First-principles data

- Ag1 Bi1 O1 Se1 [#129], -3% biaxial strain in the (110) plane: GGA-PBEsol total energy per atom referenced to zero strain 17.22 meV per atom, average in-plane stress (tensile positive) -5.213 GPa
- Ba2CuAgCd2S5 [Cm]: GGA-PBEsol conduction-band effective mass 0.23 m_0
- As1 B3 P1 Sb1 [#8]: r²SCAN conduction-band effective mass 0.29 m_0
- w-AlN: HSE06+BSE BSE refractive index at 589 nm 2.149; vs expt.: refractive index = 2.15 (at 413.3 nm)
- Hf1 La1 O6 Sr2 [#12]: r²SCAN mean Sr–neighbor distance (5 nearest neighbors) 2.556 angstrom
- As2 B4 In1 P3 [#119]: HSE lowest ω_opt(Γ) (< 0 if imaginary) -62.34 cm-1
- Au1 Ni1 Rh1 Ta1 [#119]: r²SCAN (remark: without LO-TO splitting) maximum zone-center phonon frequency (no LO-TO splitting) 200 cm-1
- tetragonal ZrOS: r²SCAN VRH shear modulus G 93.63 GPa, Hill Young's modulus EH 239.3 GPa, second-order elastic constant C11 296.4 GPa, second-order elastic constant C12 134.4 GPa, second-order elastic constant C13 117.6 GPa